Simulation summary

formula  space group  case  method  remark  result
α-cristobalite SiO2(101) with 4.9 single silanols per nm²  -  reaction O-AlMeCl* + H2O2 → O-AlCl(OOH)* + CH4 (co-reactant's ligand exchange; following O-H* + AlMe2Cl → O-AlMeCl* + CH4; the grafted Al is bonded to one O and one OH of the surface), 1.63 nm² cell  HSE06-D3(BJ)//r²SCAN+rVV10  not checked against measurements  reactant E$_{ad}$ (negative for exothermic adsorption) -0.84 eV; reaction energy from separated reactants to separated products -1.34 eV; ΔE$_{rxn}$ (separated reactants → separated products, best site found) -1.43 eV; energy change on going from infinitely separated reactants to surface-bound products, before any desorb -1.55 eV; desorption energy E$_{des}$ of the gaseous product 0.21 eV
monoclinic hafnium oxide  P2$_1$/c, no. 14  O vacancy complexed with O-site N (V$_{O}$–N$_{O}$), O sites: CN = 4 to Hf, d$_{avg}$ = 2.20 Å, and CN = 4 to Hf, d$_{avg}$ = 2.20 Å, M = 1 μB (q = 0), 0 μB (q = -1), metastable at q = 0  HSE06  -  trap level E$_t$ − E$_v$ (0/-1) 3.98 eV; trap depth E$_c$ − E$_t$ (0/-1) 1.74 eV